Computed values

| formula | symmetry | expt. | method | result |
|---|---|---|---|---|
| orthorhombic ScTeCl | Cmcm, #63 | - | r²SCAN+rVV10 | formation energy from the elements -1.88 eV/atom |
| hexagonal Ti2Ni3Pd3 | P6_3/mmc, #194 | - | r2SCAN | mean atomic volume 13.2 Å³ per atom |
| cubic BaSnO3 | Pm-3m | BaSnO3 (Pm-3m): electron mass 0.35 m_e (film, 9e+19 carriers per cm³, La-doped, heteroepitaxial on SrTiO3, IR spectroscopy) | r2SCAN | electron effective mass 0.20 m₀ |
| orthorhombic LaRuH5 | Immm, #71 | - | strained cells' stresses (r²SCAN) | input longitudinal modulus for the AMSET calculation 148 GPa |
| orthorhombic LiMg2In2 | Immm, #71 | - | r2SCAN | width of the photon-energy interval showing hyperbolic behaviour 0.00 eV; chroma √(a*² + b*²) 2; L* 90; a* (CIE 1976 L*a*b*) -2; b* component in CIE L*a*b* color space -2; lowest plasma energy ħω_p over all polarisations 6.80 eV |
| orthorhombic BaCd2 | Imma, #74 | - | r²SCAN+rVV10 | total magnetic moment per atom 0.00 μ_B/atom |
| orthorhombic Ni2MnO4 | Cmmm, #65 | - | r2SCAN | mean atomic volume 10.0 Å³ per atom |
| trigonal AgLu2CuSe4 | P3m1, #156 | - | HSE06 | total magnetic moment per atom 0.00 μ_B/atom |
| rhombohedral YMg2SbO6 | R3, #146 | - | G0W0 with spin-orbit coupling | calculated Eg 6.18 eV |
| Mg3OsH8 | C2 | - | r2SCAN | total magnetic moment per atom 0.00 μ_B/atom |
| cubic Ba2TiSnO6 | Fm-3m, #225 | - | r²SCANh | calculated minimum direct band gap 4.41 eV; theoretical density 6.72 g cm⁻³ |
| orthorhombic ScZrSi2 | Amm2, #38 | - | PBEsol with the coupling to phonons | Sommerfeld coefficient 4.38 mJ/(mol K²) |